We ran DFT (r2SCAN) on half-Heusler MgCuBi [F-43m] and found that its Cu d bandwidth Wd (middle 80% of filled states) is 1.38 eV.